DFT results

beta-Si3N4 (P63/m) (-1% uniaxial strain along [0001]) was studied in SevenNet-0 (machine-learned potential), where its E_strain equals 1.450 meV atom⁻¹ and its applied uniaxial stress (σ > 0 for tension) equals -4.358 GPa.

In2AuSb3 (P-3m1) was studied in PBEsol, where its atomic volume equals 26.0 Å^3/atom.